r²SCAN gives Ta4Ga2N in Pbam an average DOS within approximately ±0.4 eV of the Fermi level of 0.358 states/eV per atom.